| Formula | System | Method | Remark | log10 k_fwd (k_fwd in s⁻¹, adsorbed reactant) at 250 °C |
|---|---|---|---|---|
| bare Ru(0001) | reaction [I]* + Ru(EtCp)2 → EtCp* + [I]Ru(EtCp) (Ru(EtCp)2 = bis(ethylcyclopentadienyl)ruthenium) at a full inhibitor layer of iodoethane (bound by EtI → C2H4* + I* + ½ H2; 2.5 per nm²), 1.57 nm² cell, gas at 10 Pa | transition-state theory on rev-vdW-DF2//r2SCAN+rVV10 | not checked against measurements; from a constrained structure, not a true saddle; with estimated vibrations | -14.2 |
| amorphous Si3N4 surface with 4.3 NH2 nm⁻² and 4.3 NH nm⁻² | reaction [C2H3O2]* + MoO2(acac)2 → acac* + [C2H3O2]MoO2(acac) (MoO2(acac)2 = bis(acetylacetonato)dioxomolybdenum) at a full inhibitor layer of acetic acid (bound by AcOH + NH2* → C2H3O2* + NH3; 4.3 per nm²), less one molecule per cell,, supercell area 1.16 nm², p_gas = 10 Pa | transition-state theory on optB88-vdW//r2SCAN+rVV10 | not checked against measurements; a higher saddle may lie on the way; a structure isn't fully relaxed; crowded by its periodic images; from a constrained structure, not a true saddle; its edge-sharing tetrahedra may be unusually reactive; one patch of a glass that a learned potential made; the slab has a lower form; with estimated vibrations | -21.5 |
| bare tungsten(110) | reaction [C3H8N]* + Hf(NMe2)4 → NMe2* + [C3H8N]Hf(NMe2)3* (Hf(NMe2)4 = tetrakis(dimethylamido)hafnium) at a full inhibitor layer of trimethylamine (bound by NMe3 → C3H8N* + ½ H2; 3.4 per nm²), less one molecule per cell,, supercell area 1.48 nm², p_gas = 10 Pa | transition-state theory on optB88-vdW//r2SCAN+rVV10 | not checked against measurements; an unconfirmed saddle; with estimated vibrations | -7.6 |
| Cu2O(100) surface bearing 5.6 bridging OH groups per nm², representing the native oxide of copper | reaction Hf(OiPr)4 → Hf(OiPr)3* + OiPr* (with further changes of bonds; Hf(OiPr)4 = tetraisopropoxohafnium), supercell area 1.43 nm², p_gas = 10 Pa | transition-state theory on rev-vdW-DF2//r2SCAN+rVV10 | this method missed its lab check on sticking probabilities; a lower path may exist; crowded by its periodic images; includes a rearrangement of the surface; with estimated vibrations | 6.7 |